First-principles data

tetragonal Ti6Ga2N (P4/mmm), neutral gallium-on-titanium antisite (Ga_Ti) (14-fold site), 36-atom simulation cell; r2SCAN+SOC; density of states N(E) averaged over approximately EF ± 0.4 eV 0.962 states/eV per atom
hexagonal EuCdPb (P63mc), (11-20) slab, 10.0 Å slab; HSEsol; calculated electronic band gap 0.00 eV
rhombohedral Ge2Bi2S2Te3 (R3m), neutral tellurium vacancy (V_Te) (next to 6 Bi), 36-atom simulation cell; DFT (r2SCAN); cell spin magnetic moment 0.069 μ_B; largest local magnetic moment (spin contribution) 0.024 μ_B
L12 NbIr3, niobium-site zinc (Zn_Nb), substituted fraction x = 1/8; DFT (PBEsol); density of states N(E) averaged over approximately EF ± 0.4 eV 0.537 states/eV per atom